Simulation summary

amorphous InGaZnO4 of low density (4.75 g/cm³), O atom (bonded to 1 In and 3 Zn at 1.98 to 2.07 Å), defect-free, quenched sample 5 by LAK on r²SCAN geometries (remark: such values missed their lab check; a learned potential made the glass) => ¹⁷O quadrupolar coupling constant C_Q 2.77 MHz